Sr3Ti2NbO9 (#164) by r²SCAN+U -> absorption of a small sphere in water (400 to 700 nm) 0.48 μm²/μm³, absorption of a small sphere in water (700 to 1350 nm) 23 μm²/μm³
Y4GeSe3 (I4/mmm) by DFT-r2SCAN -> absorption of a small sphere in water (400 to 700 nm) 17 μm²/μm³, absorption of a small sphere in water (700 to 1350 nm) 19 μm²/μm³
Sn5Sb4Se (I4/mmm) by r²SCAN+rVV10 -> absorption of a small sphere in water (400 to 700 nm) 7.7 μm²/μm³, absorption of a small sphere in water (700 to 1350 nm) 2.4 μm²/μm³
Sr2Pd6SiSb (#12) by DFT-r2SCAN -> absorption of a small sphere in water (400 to 700 nm) 20 μm²/μm³, absorption of a small sphere in water (700 to 1350 nm) 7.8 μm²/μm³
SrNbV2O8 (#164) by r²SCAN+U -> absorption of a small sphere in water (400 to 700 nm) 1.5 μm²/μm³, absorption of a small sphere in water (700 to 1350 nm) 11 μm²/μm³
Co2ZrAl (#225) by DFT-r2SCAN -> absorption of a small sphere in water (400 to 700 nm) 9.6 μm²/μm³, absorption of a small sphere in water (700 to 1350 nm) 5.5 μm²/μm³
Rh6In2C (#123) by DFT-r2SCAN -> absorption of a small sphere in water (400 to 700 nm) 16 μm²/μm³, absorption of a small sphere in water (700 to 1350 nm) 3.9 μm²/μm³
Ag12TeO7 (R-3) by DFT-r2SCAN -> absorption of a small sphere in water (400 to 700 nm) 18 μm²/μm³, absorption of a small sphere in water (700 to 1350 nm) 11 μm²/μm³